Calculated properties

Compound	Space group	Method	Remark	Result
CaPd2Zn9	P6/mmm	DFT (r2SCAN)	-	maximum ρλ over the transport axes 15.1 ×10⁻¹⁶ Ω m²
Pd16S7	I-43m	DFT (r2SCAN)	-	R(450 nm) 38 %; R(550 nm) 46 %; R(633 nm) 45 %; R(650 nm) 46 %
CaMg₄Sc	F4̄3m	DFT (r2SCAN)	metallic, and in good metals electrons carry most of the heat	ratio of bulk modulus to shear modulus 1.54; longitudinal speed of sound 6.11 km s⁻¹; transverse sound velocity 3.61 km s⁻¹; v_m 3.99 km s⁻¹; θ_D 404 K; minimal lattice thermal conductivity (k_min) 0.85 W/(m K)
Ac₂CrInS₆	P2₁/c	DFT (r2SCAN)	-	energy above the ground-state hull 14 meV per atom; cohesive energy E_c 4.79 eV per atom; mass per unit volume 5.84 g/cm³; formation enthalpy with spin-orbit coupling -1.718 eV per atom
C₆H₅CuOS	P2₁2₁2₁	r²SCAN+rVV10	-	distance between the nearest hydrogen and oxygen atoms 1.01 Å; distance between the nearest hydrogen and carbon atoms 1.08 Å; distance between the nearest carbon and oxygen atoms 1.38 Å; d_NN(C–C) 1.39 Å; distance between the nearest carbon and sulfur atoms 1.78 Å; distance between the nearest copper and sulfur atoms 2.21 Å
Fr3TcO4	Pmn21	r²SCAN+rVV10	-	volume per atom 27 A^3/atom
AsNi₅Sc	P4/mmm	DFT (r2SCAN)	-	Sc 3d contribution to N(E_F) in states per eV per Sc atom 0.049; Ni 3d contribution to N(E_F) in states per eV per Ni atom 0.25; As 4s contribution to N(E_F) in states per eV per As atom 0.021; As 4p contribution to N(E_F) in states per eV per As atom 0.25
C₁₂H₁₂Br₂CuN₂	C2/c	r²SCAN+rVV10 shifted to the HSE06 gap	-	threshold energy for direct absorption of 1 per micrometer 3.54 eV; calculated absorption onset relative to the band gap 0.63 eV; threshold energy for direct absorption of 10 per micrometer 4.85 eV; coefficient of direct absorption for 589 nm light 0.00 per μm; η_max of an ideal 0.5 μm thick solar cell (direct transitions only) 1.3 %
Nb₂Ru₃Sn₂	R3m	hybrid DFT (HSE06)	-	calculated E_g 0.7 eV
Cs₃F₁₀OTe₂	I4/mmm	DFT (r2SCAN)	-	hole effective mass in the ab plane 24 m0; m*_h,∥c 3.2 m0
Fe₂NbTe₃	P2₁/m	r²SCAN+rVV10	-	d_NN(Fe–Fe) 2.38 Å; distance between the nearest iron and tellurium atoms 2.63 Å; distance between the nearest niobium and tellurium atoms 2.74 Å
H₂NaNpO₄	P2₁2₁2₁	r²SCAN+U	-	Np local moment 1.63 μ_B
AuBIr₃La	P6/mmm	DFT (r2SCAN)	-	Au 5d orbital occupancy per atom 9.5; band center ε_5d − E_F of occupied Au states -4.75 eV; B 2p orbital occupancy per atom 2.5; band center ε_2p − E_F of occupied B states -4.86 eV
AlCa₈Cu₂	C2/m	DFT (r2SCAN)	-	maximum ρλ over the transport axes 36.8 ×10⁻¹⁶ Ω m²
Au2SnAs	R-3m	DFT (r2SCAN)	-	R(450 nm) 79 %; R(550 nm) 79 %; R(633 nm) 80 %; R(650 nm) 81 %
O₈P₂Rb₃V	P3̄m1	r²SCAN+U	-	electron effective mass 5.10 m0
HfNbB3	Cmcm	DFT (r2SCAN)	-	interband ε_2 at 3 eV 15; interband ε_2 at 5 eV 11
scandium sesquiselenide	Fddd	DFT (r2SCAN)	-	mean Sc Bader volume 10.7 Å³; mean Se Bader volume 33.3 Å³
Ag₃Zn₁₃	Amm2	DFT (r2SCAN)	-	L* (CIELAB colour) 95; a* value -1; b* value 3; C*_ab 3
HgNd₂O₄	C2/m	DFT (r2SCAN)	-	E(VB) − E(VB−1) 0.06 eV
Au₃GaMg₄	P4/mmm	DFT (r2SCAN)	-	volume per atom 18 A^3/atom
B₂C₄Ca₉Cl₈	Cmcm	hybrid DFT (HSE06)	-	calculated direct band gap 2.20 eV; calculated band-gap energy (incl. SOC) 2.15 eV
Mn₂O₃Pr₂Se₂	I4/mmm	DFT (r2SCAN)	-	total moment (4f moments not included) 0.00 μB per formula unit
F₆MgPt	R3̄	DFT (r2SCAN)	-	bulk modulus K 37 GPa